Computed values

crystal	space group	system	theory	electron affinity [eV]
BaAgBi	P4/nmm, tetragonal	(1 0 0) facet, 10.0 Å film	DFT (LDA)	2.96
LiScF4	I41/a	(001) surface, 7.5 Å film	DFT-r2SCAN	2.97
In2Al2N3P	P3m1, trigonal	(11-20) facet, 5.1 Å film	r2SCAN+SOC	4.18
AgHS	Aem2, orthorhombic	nanosheet, 2 layers	rev-vdW-DF2	3.58